Simulation summary

| formula | symmetry | system | functional | remark | result |
|---|---|---|---|---|---|
| Mg$_{3}$Y$_{2}$As$_{4}$ | No. 215 | - | MACE-MPA-0 (machine-learned potential) | - | lowest q = 0 optical phonon frequency ν$_{opt}$ (minus sign if imaginary) 48.76 1/cm |
| InGe2TaO6 | P4/mmm | - | r²SCAN+rVV10 | - | theoretical lowest direct band-gap energy E$_{dir}$ 1.926 eV |
| TiTaW$_{6}$ | No. 47 | (001) in-plane biaxial strain of -0.8% | r²SCAN | - | average DOS within approximately ±0.2 eV of the Fermi level 0.489 states/eV per atom; strain energy E$_{s}$ 3.091 meV atom⁻¹; average in-plane stress (tensile positive) -3.688 GPa |
| ordered Ta$_{0.5}$Nb$_{0.5}$WAs$_{4}$ | No. 8 | - | GGA-PBEsol | - | theoretical band gap 0.0 eV |
| SrTlVF6 | P-31c, #163 | - | r²SCAN | - | largest on-site spin moment 1.890 Bohr magnetons |
| Al2CS | R3m | -3% biaxial strain in the (0001) plane, other dimensions held | GGA-PBE | - | theoretical band gap 0.7 eV |
| Y2Ga3N5 | Immm | - | GGA-PBEsol | without LO-TO splitting | highest optical phonon frequency at Γ 645 1/cm |
| NbRuCo | No. 74 | (100) in-plane biaxial strain of -2% | GGA-PBEsol | - | d$_{max}$ from Co to its first coordination shell 2.439 Å; out-of-plane strain ε$_{⊥}$ for the (100) orientation 1.841 % |
| CdBr$_{2}$ (cadmium(II) bromide) | - | nanosheet, fixed CdCl$_{2}$ cell | HSE06@PBE | - | theoretical band gap 4.3 eV |
| SnPbGa$_{2}$P$_{2}$As$_{2}$ | No. 8 | - | GGA-PBEsol | - | average DOS within approximately ±0.4 eV of the Fermi level 0.339 states/eV per atom |
| ordered In$_{0.5}$Al$_{0.5}$N | No. 156 | (0001) biaxial strain, ε$_{∥}$ = +1%, ε$_{⊥}$ = 0 | GGA-PBEsol | - | average nearest-neighbour interatomic distance 1.964 Å; minimum first-shell distance around Al 1.874 Å; d$_{max}$ from Al to its first coordination shell 2.003 Å |
| beta-zinc diphosphate | - | - | LDA | - | theoretical lowest direct band-gap energy E$_{dir}$ 3.929 eV |